Task: estimate the HSE result for a (11-20)-oriented MoPd3 surface in #166 (film thickness 11.0 Å).
Answer: calculated electronic band gap 0.00 eV